First-principles data

The 96 O atoms in low-density a-InGaZnO<sub>4</sub> model with ρ = 5.53 g·cm⁻³ (defect-free, melt-quenched sample 8) was studied in r2SCAN meta-GGA (remark: not checked against measurements; a learned potential made the glass), where its mean O 1s core-level binding-energy shift in the initial-state approximation for the 8 sites coordinated by 1 In and 2 Ga, referenced to the mean of all O sites equals 0.36 eV, its average initial-state O 1s binding energy shift of the 6 atoms coordinated by 1 In, 2 Ga and 1 Zn relative to the overall O average equals 0.45 eV, its average initial-state O 1s binding energy shift of the 11 atoms coordinated by 1 In, 1 Ga and 1 Zn relative to the overall O average equals -0.16 eV, its average initial-state O 1s binding energy shift of the 4 atoms coordinated by 1 In, 1 Ga and 2 Zn relative to the overall O average equals 0.07 eV and its mean O 1s core-level binding-energy shift in the initial-state approximation for the 3 sites coordinated by 1 In and 2 Zn, referenced to the mean of all O sites equals -0.63 eV.
A Ga atom (bonded to 3 Cl, and to O of the surface) of intact adsorbed GaCl3 on amorphous SiO<sub>2</sub> with 4.1 OH groups/nm² (areal coverage of 0.69 per square nanometer) was studied in r2SCAN on r2SCAN+rVV10 geometries (remark: one small patch, and a learned potential made the glass; the surface is metastable, as it has a lower form), where its Bader effective charge of gallium in the ground state equals 1.67 e, its Ga Bader charge (core-hole state, incl. hole charge) equals 1.99 e and its ΔN<sub>Bader</sub> of the adsorbate (core-hole state minus ground state, overestimates charge transfer) equals 0.13.
Within r2SCAN meta-GGA, an O atom (bonded to 3 In and 1 Zn; 3.59 Å from the defect) at an O vacancy (charge +2; the missing O was bonded to 3 In and 1 Zn; nearest metals In at 2.3 Å, In at 2.3 Å, Zn at 2.6 Å, In at 2.6 Å and In at 3.7 Å) in amorphous In-Ga-Zn oxide (In:Ga:Zn = 5:1:3) (remark: such values missed their lab check; a learned potential made the glass) is found to have a C_Q(¹⁷O) of -2.65 MHz and an electric field gradient asymmetry parameter of 0.85.
A surface Hf atom (bonded to 6 O, and to C of the adsorbate; 1.6 Å below the adsorbate-free surface's top heavy atom) beside intact adsorbed hexafluorobutadiene on hydroxylated (-111) surface of monoclinic HfO<sub>2</sub> with 2.3 terminal and 2.3 bridging OH groups per nm² (areal coverage of 0.76 per square nanometer) was studied in HSE06 ΔSCF on r2SCAN+rVV10 geometries (remark: its lab check passed, but had no case like this; a bond of the surface opens; less sure for a transition metal in a compound), where its binding energy offset of the hafnium 4f7/2 photoemission peak from the substrate's own peak equals -0.29 eV.
Within r2SCAN ΔSCF, a pair made of a carbon interstitial and substitutional antimony (C<sub>i</sub>–Sb<sub>Si</sub>) in Si (charge -1, atom: Sb with 5 Si at 2.56 to 2.88 Å, part of the defect) (remark: such values missed their lab check, which had only other elements; one k-point can split like atoms by about 0.3 eV) is found to have a Sb 3d core-level binding energy shift relative to substitutional Sb on the Si site in charge state +1 of -0.96 eV, a Sb 3d BE shift due to initial-state effects, relative to the Sb-on-Si defect at q = +1 of -0.85 eV and a final-state component of the Sb 3d CLS (vs. Sb_Si with q = +1) of -0.11 eV.
B at the symmetric tilt GB in hcp Ru with boundary plane (11-23) and tilt axis [1-100] (interstitial solute, areal density 1.21 nm⁻²) was studied in r2SCAN + Landauer transport (remark: this method missed its lab check on pure metals' clean boundaries; may not be converged), where its excess specific resistance relative to the clean boundary equals 0.009 fΩ m², its AR equals 0.658 fΩ m², its mean electron reflection probability equals 53.4 % and its Landauer G/A equals 0.8117 ×10¹⁵ S/m².
A pair made of the oxygen self-interstitial and carbon incorporated on the aluminum sublattice (O<sub>i</sub>–C<sub>Al</sub>) in corundum (Al<sub>2</sub>O<sub>3</sub>) (charge 0, spin 1/2, about C1 symmetry, nucleus: O with 1 C at 1.32 Å and 2 Al at 1.93 to 1.98 Å, 3.45 Å from the atom with the most spin) was studied in r2SCAN on HSE06 geometries (remark: this charge is never the stable one), where its Voronoi spin population of the atom equals 0.035 electrons.